Relaxed structures from a DFT study of interstitial B in BN (F-43m)

They can include metastable forms, forms that only their symmetry keeps from distorting, and reference structures, such as a clean host or a free molecule. Many lattices were held, and may come from another functional. Learned potentials proposed many of the starting structures, and made any amorphous part.

A supercell with the defect (49 B and 48 N atoms, charge -1), relaxed in r2SCAN:
97
Lattice="7.2196 -3.6098 3.6098 7.2196 -1.8049 -5.4147 0 9.0245 -1.8049" pbc="T T T"
N 8.136 4.52 -6.311
N 6.32 6.31 -6.308
B 7.213 1.804 -5.416
B 9.036 3.604 -5.422
B 7.226 5.42 -5.406
B 5.414 7.224 -5.416
N 8.079 -0.876 -4.52
N 6.308 0.906 -4.522
N 9.912 0.879 -4.501
N 8.124 2.704 -4.51
N 6.326 4.516 -4.505
N 9.923 4.523 -4.511
N 4.516 6.324 -4.509
N 11.741 2.59 -4.418
B 8.972 -1.756 -3.614
B 7.201 0.015 -3.62
B 10.821 -0.005 -3.596
B 5.412 1.812 -3.628
B 9.022 1.804 -3.608
B 12.636 1.753 -3.561
B 7.225 3.609 -3.609
B 10.84 3.6 -3.621
B 5.407 5.415 -3.596
B 9.019 5.407 -3.61
B 3.631 7.241 -3.603
B 10.713 -3.383 -3.526
N 4.51 4.42 -2.782
N 8.116 -2.695 -2.708
N 6.315 -0.887 -2.72
N 9.913 -0.884 -2.697
N 13.552 -0.885 -2.696
N 4.511 0.934 -2.741
N 8.122 0.904 -2.71
N 11.737 0.875 -2.674
N 6.335 2.691 -2.719
N 9.93 2.705 -2.707
N 8.121 4.51 -2.705
N 11.729 4.512 -2.713
N 2.759 6.325 -2.666
N 6.32 6.334 -2.712
N 11.728 -2.621 -2.64
B 5.411 0.054 -1.851
B 12.61 -3.606 -1.818
B 7.215 -1.805 -1.806
B 10.828 -1.777 -1.78
B 9.022 0.01 -1.805
B 12.638 -0.001 -1.787
B 3.6 1.815 -1.819
B 7.238 1.806 -1.807
B 10.833 1.804 -1.796
B 1.765 3.57 -1.803
B 5.437 3.573 -1.82
B 9.033 3.608 -1.804
B 3.592 5.197 -1.816
B 7.205 5.404 -1.793
B 1.816 7.241 -1.783
N 4.516 -0.786 -0.992
N 9.918 -2.706 -0.901
N 8.128 -0.891 -0.907
N 11.733 -0.902 -0.905
N 2.691 0.926 -0.915
N 6.333 0.928 -0.915
N 9.937 0.901 -0.901
N 0.867 2.683 -0.906
N 4.514 2.696 -0.904
N 8.17 2.682 -0.894
N 2.626 4.407 -0.903
N 6.41 4.399 -0.893
N 9.927 4.517 -0.905
N 4.523 5.588 -0.879
B 4.497 6.905 -0.923
B 5.508 -1.573 -0.112
B 10.824 -3.603 -0.01
B 9.012 -1.81 -0.005
B 3.59 0.046 -0.016
B 7.259 0.047 -0.001
B 10.833 -0.031 -0.03
B 1.776 1.806 -0.004
B 5.424 1.808 0.001
B 9.066 1.81 0.016
B 3.592 3.568 0.022
B 7.271 3.562 0.002
B 5.448 5.181 0.039
N 8.108 -2.712 0.899
N 9.912 -0.918 0.89
N 2.618 -0.786 0.905
N 6.393 -0.803 0.896
N 4.513 0.914 0.905
N 8.154 0.924 0.903
N 6.338 2.685 0.917
N 8.13 4.508 0.904
B 9.015 -3.607 1.801
B 7.193 -1.81 1.787
B 5.429 0.035 1.816
B 7.24 1.809 1.813
B 7.199 5.416 1.795
N 6.277 -2.728 2.676

A supercell with the defect (49 B and 48 N atoms, charge -1), relaxed in HSE06:
97
Lattice="7.2196 -3.6098 3.6098 7.2196 -1.8049 -5.4147 0 9.0245 -1.8049" pbc="T T T"
N 8.135 4.52 -6.311
N 6.32 6.31 -6.308
B 7.213 1.804 -5.416
B 9.035 3.604 -5.422
B 7.226 5.42 -5.406
B 5.414 7.224 -5.416
N 8.08 -0.876 -4.519
N 6.308 0.906 -4.522
N 9.912 0.88 -4.502
N 8.124 2.705 -4.511
N 6.325 4.516 -4.505
N 9.922 4.524 -4.51
N 4.516 6.323 -4.509
N 11.741 2.591 -4.418
B 8.972 -1.754 -3.613
B 7.201 0.015 -3.62
B 10.821 -0.005 -3.596
B 5.412 1.813 -3.628
B 9.022 1.804 -3.608
B 12.638 1.753 -3.56
B 7.225 3.609 -3.609
B 10.84 3.6 -3.62
B 5.407 5.415 -3.597
B 9.019 5.407 -3.61
B 3.631 7.241 -3.603
B 10.71 -3.383 -3.522
N 4.509 4.42 -2.782
N 8.116 -2.695 -2.708
N 6.315 -0.887 -2.719
N 9.913 -0.884 -2.698
N 13.552 -0.885 -2.696
N 4.511 0.934 -2.741
N 8.122 0.905 -2.71
N 11.736 0.875 -2.674
N 6.334 2.691 -2.719
N 9.931 2.705 -2.707
N 8.121 4.51 -2.704
N 11.729 4.512 -2.712
N 2.758 6.324 -2.666
N 6.32 6.334 -2.712
N 11.727 -2.621 -2.641
B 5.412 0.055 -1.851
B 12.611 -3.606 -1.818
B 7.215 -1.804 -1.807
B 10.827 -1.776 -1.78
B 9.022 0.01 -1.805
B 12.638 -0.002 -1.787
B 3.6 1.814 -1.819
B 7.238 1.807 -1.807
B 10.833 1.804 -1.797
B 1.764 3.568 -1.804
B 5.435 3.576 -1.819
B 9.033 3.608 -1.804
B 3.588 5.196 -1.819
B 7.206 5.404 -1.793
B 1.816 7.241 -1.783
N 4.517 -0.787 -0.991
N 9.918 -2.706 -0.901
N 8.127 -0.891 -0.907
N 11.732 -0.902 -0.904
N 2.691 0.926 -0.915
N 6.333 0.928 -0.915
N 9.937 0.901 -0.902
N 0.867 2.682 -0.906
N 4.513 2.697 -0.904
N 8.17 2.683 -0.895
N 2.625 4.407 -0.903
N 6.41 4.399 -0.892
N 9.927 4.517 -0.904
N 4.522 5.585 -0.879
B 4.496 6.903 -0.923
B 5.512 -1.573 -0.116
B 10.824 -3.603 -0.009
B 9.012 -1.81 -0.005
B 3.591 0.044 -0.015
B 7.259 0.048 -0.002
B 10.832 -0.032 -0.03
B 1.777 1.806 -0.004
B 5.423 1.808 0.001
B 9.067 1.81 0.016
B 3.593 3.571 0.02
B 7.272 3.561 0.004
B 5.451 5.18 0.042
N 8.109 -2.712 0.899
N 9.912 -0.918 0.89
N 2.618 -0.786 0.905
N 6.392 -0.804 0.895
N 4.513 0.915 0.905
N 8.154 0.924 0.903
N 6.338 2.685 0.918
N 8.13 4.507 0.904
B 9.016 -3.607 1.802
B 7.193 -1.81 1.787
B 5.428 0.033 1.815
B 7.24 1.808 1.813
B 7.2 5.416 1.795
N 6.278 -2.729 2.676

A supercell with the defect (49 B and 48 N atoms, charge -1), relaxed in PBEsol:
97
Lattice="7.2196 -3.6098 3.6098 7.2196 -1.8049 -5.4147 0 9.0245 -1.8049" pbc="T T T"
N 8.136 4.519 -6.311
N 6.321 6.309 -6.308
B 7.213 1.803 -5.416
B 9.036 3.603 -5.423
B 7.226 5.419 -5.407
B 5.414 7.224 -5.417
N 8.079 -0.875 -4.519
N 6.307 0.907 -4.522
N 9.912 0.879 -4.502
N 8.124 2.704 -4.511
N 6.325 4.516 -4.505
N 9.925 4.523 -4.513
N 4.516 6.323 -4.509
N 11.743 2.587 -4.415
B 8.97 -1.753 -3.612
B 7.201 0.017 -3.62
B 10.822 -0.006 -3.596
B 12.64 1.749 -3.558
B 5.412 1.814 -3.629
B 9.023 1.804 -3.609
B 7.225 3.609 -3.609
B 10.841 3.598 -3.623
B 5.407 5.415 -3.597
B 9.02 5.408 -3.611
B 3.631 7.241 -3.604
B 10.704 -3.38 -3.521
N 4.511 4.426 -2.778
N 8.117 -2.695 -2.709
N 6.315 -0.887 -2.72
N 9.913 -0.885 -2.697
N 13.552 -0.886 -2.697
N 4.511 0.935 -2.742
N 8.122 0.905 -2.71
N 11.737 0.873 -2.673
N 6.334 2.693 -2.719
N 9.931 2.705 -2.708
N 8.121 4.51 -2.705
N 11.729 4.512 -2.713
N 2.759 6.326 -2.664
N 6.322 6.332 -2.714
N 11.729 -2.625 -2.641
B 5.414 0.056 -1.852
B 12.611 -3.607 -1.817
B 7.216 -1.804 -1.808
B 10.826 -1.778 -1.779
B 9.022 0.011 -1.805
B 12.639 -0.003 -1.786
B 3.601 1.814 -1.819
B 7.238 1.808 -1.807
B 10.834 1.804 -1.797
B 1.762 3.566 -1.806
B 5.435 3.579 -1.817
B 9.033 3.608 -1.805
B 3.582 5.203 -1.818
B 7.205 5.403 -1.794
B 1.815 7.242 -1.783
N 4.516 -0.787 -0.993
N 9.919 -2.707 -0.902
N 8.127 -0.892 -0.907
N 11.733 -0.901 -0.904
N 2.692 0.926 -0.916
N 6.333 0.928 -0.915
N 9.937 0.902 -0.901
N 0.866 2.681 -0.906
N 4.514 2.697 -0.904
N 8.17 2.682 -0.894
N 2.624 4.406 -0.903
N 6.409 4.402 -0.893
N 9.927 4.516 -0.905
N 4.509 5.592 -0.858
B 4.496 6.915 -0.934
B 5.521 -1.575 -0.13
B 10.825 -3.603 -0.01
B 9.011 -1.811 -0.005
B 3.591 0.042 -0.016
B 7.258 0.046 -0.003
B 10.83 -0.03 -0.029
B 1.777 1.806 -0.004
B 5.423 1.807 0.001
B 9.067 1.81 0.017
B 3.594 3.57 0.021
B 7.272 3.561 0.005
B 5.455 5.184 0.051
N 8.109 -2.712 0.898
N 9.912 -0.917 0.889
N 2.616 -0.786 0.903
N 6.392 -0.808 0.896
N 4.513 0.912 0.904
N 8.154 0.923 0.903
N 6.339 2.684 0.917
N 8.13 4.508 0.905
B 9.016 -3.607 1.801
B 7.192 -1.813 1.787
B 5.427 0.03 1.815
B 7.241 1.807 1.813
B 7.201 5.416 1.796
N 6.279 -2.73 2.678

A supercell with the defect (49 B and 48 N atoms, charge -1), relaxed in RPBE:
97
Lattice="7.2196 -3.6098 3.6098 7.2196 -1.8049 -5.4147 0 9.0245 -1.8049" pbc="T T T"
N 8.136 4.519 -6.311
N 6.32 6.309 -6.308
B 7.213 1.803 -5.416
B 9.036 3.603 -5.422
B 7.226 5.419 -5.406
B 5.414 7.223 -5.417
N 8.079 -0.875 -4.519
N 6.308 0.907 -4.522
N 9.912 0.879 -4.502
N 8.124 2.704 -4.511
N 6.325 4.516 -4.505
N 9.924 4.522 -4.512
N 4.516 6.323 -4.509
N 11.742 2.59 -4.417
B 8.971 -1.754 -3.611
B 7.201 0.016 -3.62
B 10.822 -0.006 -3.597
B 5.412 1.813 -3.629
B 9.023 1.804 -3.609
B 12.639 1.751 -3.559
B 7.225 3.609 -3.609
B 10.841 3.599 -3.622
B 5.407 5.415 -3.597
B 9.019 5.408 -3.611
B 3.63 7.241 -3.604
B 10.705 -3.382 -3.521
N 4.51 4.423 -2.78
N 8.116 -2.696 -2.707
N 6.315 -0.888 -2.719
N 9.913 -0.885 -2.698
N 13.552 -0.886 -2.696
N 4.511 0.935 -2.742
N 8.122 0.905 -2.71
N 11.736 0.874 -2.674
N 6.334 2.692 -2.719
N 9.931 2.705 -2.708
N 8.121 4.51 -2.705
N 11.729 4.512 -2.713
N 2.759 6.325 -2.665
N 6.32 6.332 -2.712
N 11.729 -2.625 -2.64
B 5.413 0.055 -1.852
B 12.612 -3.607 -1.817
B 7.215 -1.805 -1.806
B 10.826 -1.778 -1.78
B 9.022 0.011 -1.805
B 12.639 -0.002 -1.787
B 3.6 1.814 -1.819
B 7.238 1.808 -1.807
B 10.833 1.804 -1.797
B 1.763 3.568 -1.805
B 5.435 3.577 -1.818
B 9.033 3.608 -1.805
B 3.585 5.204 -1.82
B 7.205 5.403 -1.794
B 1.815 7.241 -1.783
N 4.515 -0.788 -0.994
N 9.918 -2.707 -0.902
N 8.127 -0.892 -0.907
N 11.733 -0.901 -0.905
N 2.691 0.926 -0.915
N 6.333 0.928 -0.915
N 9.937 0.901 -0.901
N 0.867 2.681 -0.906
N 4.514 2.697 -0.904
N 8.171 2.682 -0.894
N 2.625 4.409 -0.903
N 6.41 4.4 -0.893
N 9.927 4.516 -0.905
N 4.519 5.593 -0.871
B 4.494 6.917 -0.928
B 5.516 -1.573 -0.122
B 10.824 -3.603 -0.009
B 9.011 -1.811 -0.005
B 3.591 0.042 -0.015
B 7.258 0.046 -0.002
B 10.83 -0.031 -0.03
B 1.777 1.806 -0.004
B 5.423 1.808 0.001
B 9.067 1.81 0.017
B 3.594 3.572 0.02
B 7.272 3.56 0.005
B 5.455 5.185 0.047
N 8.108 -2.712 0.899
N 9.912 -0.917 0.889
N 2.616 -0.786 0.903
N 6.393 -0.807 0.897
N 4.513 0.912 0.904
N 8.154 0.924 0.903
N 6.338 2.684 0.917
N 8.13 4.507 0.904
B 9.016 -3.607 1.801
B 7.193 -1.812 1.787
B 5.428 0.03 1.815
B 7.24 1.807 1.813
B 7.2 5.416 1.796
N 6.279 -2.729 2.677
